{"formula": "isolated neutral Si–Ba diatomic system", "case": "lowest electronic state found, spin-unrestricted", "xc": "scalar-relativistic r2SCAN", "spin-squared expectation value ⟨S²⟩ at 0.6 Å": 2.01, "spin-squared expectation value ⟨S²⟩ at 0.7 Å": 6.01, "spin-squared expectation value ⟨S²⟩ at 0.8 Å": 6.02, "spin-squared expectation value ⟨S²⟩ at 0.9 Å": 6.02, "spin-squared expectation value ⟨S²⟩ at 1 Å": 6.03, "spin-squared expectation value ⟨S²⟩ at 1.1 Å": 0.00}
{"formula": "SiHOCH(CH₂N(CH₃)₂)(CH₃)* → dmap* + SiH* on Si-terminated NiSi₂(111)", "case": "dmap: 1-dimethylamino-2-propoxide", "xc": "RPBE//rev-vdW-DF2", "activation energy from the adsorbed reactant [eV]": 0.27}
{"formula": "TiN", "sg": "Fm-3m", "case": "(223) surface, unreconstructed, vicinal to N-ended (111), lowest-energy edge termination in PBEsol at midway chemical potentials, whose least coordinated atom is N with 3 neighbours, with 0.33 fewer N atoms per period than the crystal and its terraces would have", "xc": "r2SCAN+rVV10 on rescaled PBEsol geometries", "remark": "not checked against measurements; a single point with large forces left, so relaxing it would change the energy", "E_surf (chemical potentials midway between the pure elements' limits) [J/m^2]": 3.17}
{"formula": "gas-phase dissociative electron attachment e⁻ + Hf(OMe)4(NHMe2) → Hf(OMe)4⁻ + HNMe2", "xc": "r2SCAN-D4//ωB97X-D3(BJ)", "remark": "not checked against measurements", "Eth (thermochemical, 0 K) [eV]": 1.37}
{"formula": "monoclinic HfO2", "sg": "P21/c", "case": "Ti on Hf's site next to a vacancy of O, charge -1, spin 1/2, on the O site with 3 Hf at a mean 2.08 Å, about C1 symmetry, nucleus: Hf with 6 O at 2.03 to 2.28 Å, 3.79 Å from the atom with the most spin", "xc": "DD-PBE0 on HSE06 geometries", "remark": "hardly checked against measurements for such a metal; the isotropic part lacks core polarization", "isotropic hyperfine coupling constant of ¹⁷⁷Hf [MHz]": -74.5, "¹⁷⁷Hf dipolar HFC A_dip (A∥ = A_iso + 2A_dip) [MHz]": -3.29}
{"formula": "reduced-density amorphous InGaZnO₄ (ρ = 5.53 g cm⁻³)", "case": "O atom (neighbours Zn at 1.86 Å (which has 3 O), In at 2.03 Å (4 O), In at 2.19 Å (6 O); 2.82 Å from the defect) at an O vacancy (charge +2; the missing O was bonded to 2 In and 1 Ga; nearest metals In at 2.4 Å, In at 2.5 Å, Ga at 2.9 Å, Ga at 3.0 Å and Zn at 3.1 Å)", "xc": "r2SCAN ΔSCF", "remark": "not checked against measurements; a learned potential made the glass; without the cell's charged background, about 0.2 eV higher per unit of positive charge", "O 1s BE shift vs. mean O BE of the defect-free film [eV]": 0.40}
{"formula": "unmodified tungsten (110)", "case": "ordered monolayer of the thiol C6H6S (R-SH → RS* + ½ H2, R = phenyl), 3.54 molecules per nm², 1 per cell", "xc": "optB88-vdW on rev-vdW-DF2 geometries", "remark": "not checked against measurements", "ΔE_rxn per molecule (vs uncoated surface + gas, negative if favourable) [eV]": -2.82}
{"formula": "RuSi", "sg": "Pm-3m", "case": "(100) surface, outer planes as cut: Si/Ru/Si/Ru at depths of 0.0/1.5/2.9/4.4 Å", "xc": "rev-vdW-DF2", "remark": "not checked against measurements", "WF [eV]": 5.49}
{"formula": "amorphous Al2O3 with 7.2 OH per nm²", "case": "tetrakis(dimethylamido)hafnium adsorbed on a full inhibitor layer of acetylacetone (enol) (bound by Hacac + OH* → C5H7O2* + H2O; 3.6 per nm²), 1.11 nm² cell, gas at 10 Pa", "xc": "transition-state theory on r2SCAN+rVV10", "remark": "not checked against measurements; one patch of a glass that a learned potential made; the slab has a lower form; with estimated vibrations", "log10 of the equilibrium fractional coverage of the molecular (non-dissociated) precursor state at 250 °C, ignoring its reactions": -12.3}
{"formula": "Ti-doped Σ3 (112)[11̄0] symmetric tilt grain boundary of fcc Cu", "case": "substituting for Cu, 1.6 solute atoms per nm²", "xc": "LAK + Landauer transport", "remark": "the same calculation in r2SCAN missed its lab check on pure metals' clean boundaries; may not be converged", "ΔγGB (specific resistance change from the clean GB) [fΩ m²]": 0.285, "specific resistance (resistance × area) [fΩ m²]": 0.394, "mean electron reflectivity [%]": 30.7, "Landauer conductance per unit area [×10¹⁵ S/m²]": 0.7790}
{"formula": "hydroxylated α-cristobalite SiO₂(101) (single silanols, 4.9 OH/nm²)", "case": "surface O atom (bonded to H and Si, and to Hf of the adsorbate; 0.1 Å above the adsorbate-free surface's top heavy atom) beside the adsorbed product of the step Ge-O-H* + Hf(NMe2)4 → Ge-O-Hf(NMe2)3* + HNMe2 (earlier: GeCl4 binds at O-H and loses Cl as HCl, then H2O replaces the grafted group's Cl with OH, releasing HCl (three times)), coverage 0.61 per nm²", "xc": "HSE06 ΔSCF on r2SCAN+rVV10 geometries", "remark": "its lab check passed, but had no case like this; the product may have lower forms", "O 1s core-level binding energy (CLBE, from the surface's pre-adsorption vacuum level, aligned to one measured peak) [eV]": 538.93, "O 1s CLS relative to the substrate component [eV]": 0.98}
{"formula": "hydrogenated amorphous silicon nitride (SiN:H) with 20% H (modelled as Si44N62H26)", "case": "reaction Si-N + H2O → Si-OH + H-N of one molecule with one Si-N bond, at one 1.76 Å bond picked as typical, with the attacked Si bonded to 4 N, and the leaving N to 3 Si at angles of 120° and 122° to the bond", "xc": "PBE0-D3(BJ) on r2SCAN+rVV10 geometries", "remark": "not checked against measurements; the glass is a bond-switching model", "reactant complex energy with respect to the isolated molecule and the empty glass [eV]": -0.36}
{"formula": "elementary step Rh(CH₂CHCHCH₂)* + * → Rh(CH₂CHCCH₂)* + H* on Rh(111)", "xc": "rev-vdW-DF2", "length of the breaking C-H bond in the transition state [Å]": 1.53, "TS imaginary mode frequency with a frozen slab (absolute value) [cm⁻¹]": 756, "Q_ads^TS (Bader, net) [e]": -0.05, "ZPE correction to the forward barrier [eV]": -0.16}
{"formula": "Si", "case": "Au_Si–C_Si center, charge -1, spin 1, about C3v symmetry, nucleus: Si with 4 Si at 2.36 to 2.37 Å, 5.97 Å from the atom with the most spin, mean of 6 alike", "xc": "PBEsol on HSE06 geometries", "atomic spin population (Voronoi partitioning) [electrons]": 0.035}
{"formula": "N at the (11-24)[1-100] symmetric tilt grain boundary in hcp Ru", "case": "one solute atom per 0.65 nm²", "xc": "r2SCAN", "remark": "only its sign was checked against measurements; the host has moments that may be an artifact", "solute-induced change in the work of separation per solute atom in the Rice-Wang model, solute staying where cleavage leaves it (negative = embrittling) [eV]": -0.93, "Δ(2γ_int), solute left at its as-cleaved site [J/m^2]": -0.23}
{"formula": "F on O's site in amorphous In-Ga-Zn oxide (In:Ga:Zn = 1:3:6)", "case": "at an O site originally bonded to Ga at 1.79 Å, Zn at 1.90 Å, Zn at 2.00 Å", "xc": "DD-PBE0", "remark": "a learned potential made the glass; not checked against measurements; one site in one model; a lower form of another sort isn't counted", "transition level ε(−/+) measured down from the CBM [eV]": -0.01}
{"formula": "Mo", "sg": "Im3̄m", "case": "Nb on Mo's site at the 1/2⟨111⟩ edge dislocation, Burgers vector 1/2⟨111⟩, line along ⟨112⟩, glide plane (110), one defect per 7.7 Å of line", "xc": "r2SCAN on PBEsol geometries", "remark": "this method missed its lab check in other metals", "Eb to the dislocation, positive if attractive [eV]": 0.34}
{"formula": "outward diffusion of H at the Co/Si-terminated CoSi(100) surface", "case": "the most weakly bound atom of an adsorbed layer of 10.3 H atoms/nm² (8 per cell), with the others left on the surface, from its most stable site up to 2.15 Å deep to that on the surface", "xc": "rev-vdW-DF2", "remark": "not checked against measurements; metastable, as a structure with two adatoms bonded lies lower; rough, as the saddle is mainly a motion of other atoms", "ΔE_ZPE (transition state minus initial state) [eV]": -0.07, "attempt frequency ν0 (T = 300 °C) [s⁻¹]": 1.1e+13}
{"formula": "SiO₂ on a 4H-SiC(11̄00) substrate", "case": "Si atom (bonded to 4 O at 1.60 to 1.64 Å; 4.0 Å into the amorphous SiO2 from the interface) in a stack", "xc": "HSE06 ΔSCF", "remark": "atoms' shifts narrowly missed their lab check; one small model of the interface; the frozen core made Si's shifts 12% too large in test molecules; includes this model's interface dipole", "Si 2p chemical shift from the average binding energy in the bulk-like region of the 4H-SiC [eV]": 2.64}
{"formula": "gas-phase dissociative ionization e⁻ + SnMe2I2 → SnMeI2 + CH3⁺ + 2 e⁻", "xc": "ωB97M-V//ωB97X-D3(BJ)", "remark": "not checked against measurements", "Eth (thermochemical, 0 K) [eV]": 12.54}
{"formula": "the gas-phase reaction YMe3 + H2O → YMe2(OH) + CH4", "xc": "CCSD(T)//PBE0-D3(BJ)", "remark": "not checked against measurements", "heat of reaction at 298 K (ΔH, negative if exothermic) [kJ/mol]": -201.4}
{"formula": "gas-phase reaction Pb(OiPr)2 → PbH(OiPr) + Me2CO", "xc": "PBE0-D3(BJ)", "absolute value of the TS imaginary frequency [cm⁻¹]": 563, "C-H distance of the breaking bond at the TS [Å]": 1.782, "Pb-O distance of the breaking bond at the TS [Å]": 2.358, "RTS(Pb-H) for bond formation [Å]": 1.938}
{"formula": "reaction Ni(Me-amd)* → Ni* + Me-amd* on Ni-terminated δ-Ni2Si(100) (axes b < a < c)", "case": "Me-amd: N,N'-dimethylacetamidinate", "xc": "rev-vdW-DF2", "remark": "this method missed its lab check", "activation energy from the adsorbed reactant [eV]": 0.40}
{"formula": "(2×2)-O_fcc/Ir(111) at θ_O = 0.25", "case": "C atom (bonded to 3 H and N; C-N 1.45 Å; one of 4 alike) of intact adsorbed ZrCp(NMe2)3, coverage 0.98 per nm²", "xc": "r2SCAN+rVV10", "shortest C–H bond length [Å]": 1.09, "length of the longest carbon–hydrogen bond [Å]": 1.10, "height relative to the topmost heavy atom of the surface before adsorption [Å]": 5.2}